Simulation summary

According to DFT-r2SCAN, an O atom (bonded to 2 In and 2 Ga; to 1 In and 2 Ga without the defect; 4.00 Å from the defect) at interstitial H (charge +1; as a hydroxyl; nearest metals Ga at 2.5 Å, In at 2.7 Å, In at 2.7 Å, Ga at 2.8 Å and In at 3.1 Å) in amorphous InGaO_x (In/Ga = 1/1) (remark: such values missed their lab check; a learned potential made the glass) has a ¹⁷O quadrupole coupling constant (C_Q) of 3.56 MHz and an asymmetry parameter η of the electric field gradient tensor of 0.49.
According to DFT-r2SCAN, interstitial B paired with interstitial O in ruthenium metal (Ru) (P6$_{3}$/mmc) (96-site supercell, 1.55 Å apart, sharing 3 host neighbours, B beside 6 Ru, O beside 4 Ru) (remark: not checked against measurements; may not be converged with the cell's size) has a binding energy (positive for attraction) of -1.228 eV.
According to RPBE//r²SCAN+rVV10, the ligand transfer F* + Sn(acac)2 → acac* + SnF(acac), which hands acac to the added Hf atom (originally bonded to 6 F) on HfF4(100) with one added HfF4 unit (1.52 nm² cell) (remark: not checked against measurements) has an energy of the deepest minimum found relative to the separated reactants of -0.88 eV and a reaction energy from the deepest bound state found to the separated products of 0.14 eV.
According to transition-state theory on r²SCAN+rVV10, the reaction Si-C + HBr → Si-Br + H-C of one molecule with one Si-C bond in organosilicate glass (SiCOH) with CH2 as a quarter of its bridges (modelled as Si32C16O48H32) (at one 1.87 Å bond picked for a low transition state, with the attacked Si bonded to 2 O and 2 C, and the leaving C to 2 H and 2 Si at angles of 108°, 108° and 120° to the bond) (remark: not checked against measurements; the glass is a bond-switching model; rough, as the saddle's unstable mode wasn't resolved; no tunnelling or back reaction) has a log10 of the frequency factor in s⁻¹ at 900 °C, zero-point term included of 12.7.
At the HSE06-D3//r²SCAN+rVV10 level, ZnEt2 adsorbed on bare 4H-SiC(11-20) (coverage 0.93 per nm², reacted: split into ZnC2H5 (on C and Si) and C2H5 (on Si), 1 Zn-C bond opened) (remark: the same calculation in r2SCAN+rVV10 missed its lab check; other products may be lower) shows an energy of reactive adsorption from the gas phase, negative for exothermic adsorption of -3.83 eV.
At the HISS level, interstitial O in amorphous In2O3 (at a site where it rests at charge 0 as a peroxide ion, with O bonded to In at 2.16 Å, In at 2.22 Å, and O bonded to In at 2.11 Å, In at 2.33 Å, In at 2.53 Å) (remark: a learned potential made the glass; not checked against measurements, and a related check on crystals missed; a single hole may be bound too weakly; one site in one model) shows an E$_{c}$ − ε(0/-1) of 0.78 eV, an E$_{c}$ − ε(-1/-2) of 1.45 eV, an ε(0/-1) − E$_{v}$ of 2.15 eV and an ε(-1/-2) − E$_{v}$ of 1.48 eV.
According to r²SCAN-D4/SMD//B3LYP-D4 with no outer waters, the aqueous conversion of [Sc(C4H5O6)(H2O)6]²⁺ (dodecahedral, singlet, ligand bound by 1 alcohol OH and 1 carboxyl O, protonated at alcohol O, carboxyl O and coordinated alcohol O) to [Sc(C4H5O6)(H2O)5]²⁺ (square antiprismatic, singlet, ligand bound by 1 alcohol OH and 2 carboxyl O, protonated at alcohol O, carboxyl O and coordinated alcohol O) (balanced by liquid water; ligand, in any protonation state: L-tartrate) (remark: not checked against measurements) has a standard Gibbs energy change at 25 °C of 1.2 kJ mol⁻¹.
At the TASK level, interstitial O near the interface of amorphous HfO2 on amorphous InGaZn4O7 (1.6 Å into the amorphous HfO2 from interface 2, bonded to 1 O at charge +2, bonded to 1 Hf + 1 In + 2 Zn at charge -2) (remark: one site in one model; a metastable level in HSE06; its depth differs with its charge; the same calculation in HSE06 missed its lab check) shows a +1/0 CTL referenced to the VBM of amorphous InGaZn$_{4}$O$_{7}$ of 1.15 eV.
At the rev-vdW-DF2 level, the H-transfer step from adsorbed PH$_{3}$ to the Rh(100) surface, PH$_{3}$* → PH$_{2}$* + H* (remark: not checked against measurements) shows a reaction energy at infinite separation of the adsorbed species of -0.91 eV.
According to DFT-PBEsol, the band of the Si-H stretch of SiH bonded to three Si (4 modes per cell) at the reacting site after the step SiCl4(g) → SiCl3* + Cl* (at two bonded surface atoms (bare Si and bare Si)) on otherwise H-terminated Si(110) (1.3 nm² cell) (remark: the product may have lower forms) has an intensity-weighted band center in the harmonic approximation of 2118 cm^-1.
According to rev-vdW-DF2, the elementary step SiH$_{2}$Cl$_{2}$* → SiH$_{2}$Cl* + Cl* on the Ni/Si-terminated NiSi(111) surface precovered by 0.6 iPr-dad nm⁻² (1.54 nm² cell, iPr-dad: 1,4-diisopropyl-1,4-diazabutadiene) (remark: this method missed its lab check on clean surfaces' barriers; the path may rise further; only an estimate, as no saddle converged) has a transition-state energy relative to the adsorbed reactant of 0.19 eV, a reverse reaction barrier with respect to separately adsorbed products of 1.59 eV and an apparent activation energy relative to the gas-phase reactant of -0.29 eV.
According to r²SCAN ΔSCF on r²SCAN+rVV10 geometries, a surface O atom (bonded to H and 2 Al, and to Mg of the adsorbate; donating 2 H bonds to O; level with the adsorbate-free surface's top heavy atom; one of 3 alike) beside intact adsorbed MgCp2 on hydroxyl-terminated α-Al$_{2}$O$_{3}$(0001) at a bridging OH coverage of 15.3 nm⁻² (coverage 0.73 per nm²) (remark: its lab check passed, but had no case like this; partly dissociated, with a bond stretched by over 18%) has a binding energy E$_{b}$ of the oxygen 1s level with respect to the vacuum level of the surface without adsorbates (calibrated to one measured line) of 535.83 eV, an O 1s core-level shift with respect to the substrate line of 1.59 eV, an O 1s BE shift from the substrate line (initial-state part only) of 0.98 eV and an O 1s XPS shift due to final-state effects, measured from the substrate's own peak of 0.61 eV.
According to PW6B95-D3(BJ)//ωB97X-D3(BJ), the gas-phase ligand exchange RuCl4 + SiH(CH3)3 → RuHCl3 + SiCl(CH3)3 (remark: not checked against measurements; a ground state's spin is unsure) has an enthalpy barrier at 298 K with respect to the free reactants on the singlet potential energy surface of 25.9 kJ mol⁻¹.
According to r²SCAN+rVV10, the reaction Si-O + H2 → Si-H + H-O of one molecule with one Si-O bond in normal-density SiO$_{2}$ continuous random network generated by bond switching (at one 1.64 Å bond picked for a low transition state, with the attacked Si bonded to 4 O, and the leaving O to 2 Si at an angle of 129° to the bond, in the product) (remark: the glass is a bond-switching model) has a Bader charge on the attacked Si atom of 3.10 e, a Bader charge of the leaving oxygen of -1.47 e, an atoms-in-molecules (AIM) net charge of the molecule's attacking hydrogen of -0.64 e and a Bader charge of the transferred hydrogen of 0.66 e.
According to r²SCAN+rVV10, the band of the antisymmetric N-H stretch of weakly hydrogen-bonded NH2 bonded to Hf and Si (one mode per cell) at the reacting site after the step N-H* + HfCl4 → N-HfCl3* + HCl on β-Si$_{3}$N$_{4}$(0001) with surface densities of 6.0 nm⁻² for NH$_{2}$ and 6.0 nm⁻² for NH (1.5 nm² cell) (remark: such values missed their lab check in r2SCAN+rVV10; the product may have lower forms) has a harmonic frequency of 3559 cm^-1 and a harmonic frequency with H replaced by D of 2623 cm^-1.
According to ωB97M-V//PBE0-D3(BJ), the gas-phase reaction MoCl4(NMe2) → MoCl4 + NMe2 (remark: not checked against measurements; unsure, as CCSD(T) disagrees) has a ΔG (700 K, 1 bar) of 37 kJ mol⁻¹.
According to harmonic transition-state theory on optB88-vdW//rev-vdW-DF2, the reaction of adsorbed Al(CH$_{3}$CH(CH$_{2}$)CH$_{3}$)3 with adsorbed CuCl to Al(CH$_{3}$CH(CH$_{2}$)CH$_{3}$)3Cl* + Cu* on η2 phase CuAl(001), Al/Cu-terminated, axes b < c < a (remark: the same calculation in rev-vdW-DF2 missed its lab check on barriers; a pose with a barely broken bond is lower; only an estimate, as no saddle converged) has a log10(k$_{f}$/s⁻¹) at 200 °C, per site at unit coverages of -5.1, a log10(k$_{f}$/s⁻¹) at 300 °C, per site at unit coverages of -2.1 and a log10(k$_{f}$/s⁻¹) at 400 °C, per site at unit coverages of 0.0.
According to PBE0-D3(BJ)/SMD//B3LYP-D4, the breaking of the Sc-O bond in a cluster model of Sc$_{2}$O$_{3}$, Sc(OH)F(H$_{2}$O)-OSc(OH)$_{2}$(H$_{2}$O), by HF with H$_{3}$O⁺ participation in the aqueous phase (3 further explicit waters, etchant at 1 mol/L, its parts already together, a path on which the metal first binds the new group) (remark: this method missed its lab check; another path, with a much lower barrier, may be taken instead; the metal has fewer neighbors than in many solids, so may react far more easily than its film; the metal may hold too few waters; ωB97M-V's barriers on metals are below measured ones; forms with a further bridge, which can be much lower, were left out) has a log10 of the Eyring rate constant per bond (s⁻¹) at 25 °C and 1 M preassociated etchant of 4.9.
According to r²SCAN ΔSCF on r²SCAN+rVV10 geometries, a Hf atom (in C6H17HfN2O; bonded to 2 N and O, and to 3 O of the surface) of the adsorbed product of the step O-Hf(NEtMe)3* + H2O → O-Hf(NEtMe)2(OH)* + HNEtMe (earlier: Hf(NEtMe)4 binds at O-H and loses NEtMe as HNEtMe) on hydroxylated hexagonal La2O3(0001), with 10.0 OH per nm² (coverage 0.83 per nm²) (remark: not checked against measurements; one of several forms of this termination; the surface is metastable, as it has a lower form; the product may have lower forms; a little less sure, as it converged slowly; less sure for a transition metal in a compound) has a ΔE$_{B}$(Hf 4f7/2) relative to Hf with 4 N nearest neighbors in gas-phase Hf(NEtMe)4 of -1.06 eV and a hafnium 4f7/2 core-level shift, final-state component, relative to Hf bonded to 4 N in gaseous TEMAH of -0.64 eV.
According to DFT-HSE06, Mo on Al's site in wurtzite AlN (P63mc) (net spin 2 μB at charge +1 and 1 μB at charge 0) (remark: the spin is unsure; such energies were too low in their lab check) has an E$_{em}$^vert (e⁻ capture, initial q = +1) of 1.10 eV, an E$_{opt}$ (vertical), electron photoionization to the conduction band from charge 0 of 2.59 eV, a vertical optical emission energy, defect to valence band, charge 0 before capture of 3.00 eV and a vertical optical ionization energy, hole to the valence band, initial charge state +1 of 4.49 eV.
According to r²SCAN + harmonic transition-state theory, a regular Ga-O bond near the interface of amorphous SiO2 on β-Ga2O3(-201) (0.0 Å into the β-Ga2O3 from interface 1, total charge 0, reaction: Ga-O + H2O → Ga-OH + H-O) (remark: one path at one site in one model; the bonds that change differ from those named; only H's modes are counted, with one too many at the saddle; no tunnelling; not checked against measurements) has a forward-rate isotope ratio, H over D, at T = 125 °C of 1.2, a forward-rate isotope ratio, H over D, at T = 400 °C of 1.1, a reverse H/D kinetic isotope effect at 125 °C of 1.0 and a reverse H/D kinetic isotope effect at 400 °C of 1.0.
According to RPBE//r²SCAN+rVV10, the etch step *TaO + *Cl → TaOCl(g) (the Ta is an adatom, and takes Cl from the terrace) on Ta(110) with a terrace Cl density of 4.9 per nm² (1.23 nm² cell) (remark: not checked against measurements; a higher saddle may lie on the way; other bonds change too) has a reverse reaction barrier with the products still adsorbed of 0.46 eV.
At the r²SCAN+rVV10 level, the reaction Hf-O + H2S → Hf-SH + H-O of one molecule with one Hf-O bond in HfSiO$_{4}$ glass (at one 2.02 Å bond picked as typical, with the attacked Hf bonded to 6 O, and the leaving O to 3 Hf at angles of 113° and 147° to the bond, before the molecule comes) (remark: a learned potential made the glass) shows a Bader charge on the attacked Hf atom of 2.65 e and a Bader charge of the leaving oxygen of -1.32 e.
At the r²SCAN + Landauer transport level, Sc at the Σ3 (111)[1-10] symmetric tilt grain boundary (coherent twin) in fcc Cu (substituting for Cu, 3.01 solute atoms per nm²) (remark: this method missed its lab check on pure metals' clean boundaries; the solute hardly binds there; the solute's site lies off the boundary plane; may not be converged) shows an increase in resistance-area product over the clean boundary of 0.254 fΩ m², an area-normalized resistance of 0.279 fΩ m², a mean electron reflection probability of 23.7 % and a Landauer conductance per unit cross-sectional area of 0.8501 ×10¹⁵ S/m².
According to r²SCAN+rVV10, TDMAH/IrO$_{2}$(110) (clean surface) (coverage 0.83 per nm², reacted: split into HfC8H23N4 (on Ir and O) and H (on Ir), 1 C-H bond opened) (remark: the thin slab distorts) has a shortest bond length between an Hf atom of the adsorbate and an Ir atom of the surface of 2.71 angstrom, a shortest bond length between an Hf atom of the adsorbate and an O atom of the surface of 2.14 angstrom, a shortest bond length between an N atom of the adsorbate and an Ir atom of the surface of 2.10 angstrom and a shortest bond length between an H atom of the adsorbate and an Ir atom of the surface of 1.58 angstrom.
According to LAK on r²SCAN geometries, Si$_{3}$Ge:Te (P-4m2, [Te] = 1.9×10²⁰ cm⁻³, 0.521% of Si sites) (ordered alloy, periodic array of neutral dopants, site beside 2 Si and 2 Ge, at the undoped r2SCAN lattice, site symmetry mm2, no spin-orbit coupling) (remark: the same calculation in HSE06 missed its lab check; another form is close in energy, and other methods may prefer it; the sampled k-points may miss some valleys) has a Fermi level position above the VBM of 1.100 eV, an optical effective mass of the conduction electrons of 0.498 m_e and an unscreened free-carrier plasma energy of 0.723 eV.
According to DFT-r2SCAN, the recoil ejection of HfF from the surface of amorphous HfO$_{2}$ surface with 6.7 nm⁻² OH, modified by OH→F replacement at 6.7 nm⁻² (kick along the outward normal to the group HfF as a whole with ligands that it shared with its neighbours, which has 4 Hf-O, 2 Hf-F and 1 F-Hf bonds to the surface and whose Hf lies 3.49 Å below the highest atom, 1.19 nm² cell at 0 K) (remark: a learned potential made the glass; on a coarse k-mesh that may miss the band edges) has a calculated slab E$_{g}$ before the momentum kick of 4.32 eV.
According to HISS, an N vacancy near the interface of Si3N4 on the polar faces of Al0.25Ga0.75N (5.0 Å into the amorphous Si3N4 from interface 1, the metal face, (0001), of Al0.25Ga0.75N against Si3N4, at a site bonded to 3 Si) (remark: one site in one model; includes a wider rearrangement of the stack; the same calculation in HSE06 missed its lab check) has a defect effective U parameter centered on charge state 0 of 0.69 eV.
According to r²SCAN+rVV10//rev-vdW-DF2, the reaction Ir(acac)3* + O* → Ir(CH3C(O)CC(CH3)O)(acac)2* + OH* on Ir(211) precovered with 5.5 O per nm² (1.82 nm² cell, acac: acetylacetonate) (remark: the same calculation in rev-vdW-DF2 missed its lab check on clean surfaces' barriers; the layer rearranges into a higher form than its reference, and a lower one may exist; the search may have missed a lower arrangement of the layer) has an energy barrier measured from the isolated adsorbed reactants of 1.03 eV.
At the RPBE level, a single Fe adatom on bare WC(0001), ending in W (remark: the same calculation in r2SCAN+rVV10 missed its lab check on metal adatoms) shows an energy of adsorption from the free atom (negative for stable adsorption) of -3.710 eV.
According to DD-PBE0 on HSE06 geometries, a complex of a Li-for-Ga substitution and a Mn-for-Ga substitution in wurtzite gallium(III) nitride (charge +1, spin 1/2, about Cs symmetry, nucleus: N with 3 Ga at 1.94 Å, 5.13 Å from the atom with the most spin) (remark: the ground state is unsure; may not be the lowest state of this charge; may be spin-contaminated) has an a$_{iso}$(¹⁴N) of -25.5 MHz, a ¹⁴N anisotropic hyperfine constant b (A∥ = a + 2b) of -35.1 MHz, a C$_{Q}$(¹⁴N) of 4.18 MHz and a N↑ − N↓ in the atom's Voronoi cell of -0.755 electrons.
According to PBEsol on HSE06 geometries, Cd on Ga's site next to Mg on Ga's site in zinc-blende GaP (F-43m) (charge -1, spin 1/2, about Cs symmetry, nucleus: P with 4 Ga at 2.35 to 2.37 Å, 3.75 Å from the atom with the most spin, mean of 2 alike) has a N↑ − N↓ in the atom's Voronoi cell of 0.018 electrons.